DFT results

PET-OMAD-S (machine-learned potential) gives orthorhombic TaNb₂Hg₆In₃ in Cmmm (fixed TaNb₂Au₆In₃ cell) a lowest optical-branch frequency at the BZ center (negative for an imaginary mode) of 57.00 cm-1. PBEsol gives Zn4SeS2Te in Cm (+3.6% uniaxial strain along [100]) a lowest optical-branch frequency at the BZ center (negative for an imaginary mode) of 49.89 cm-1.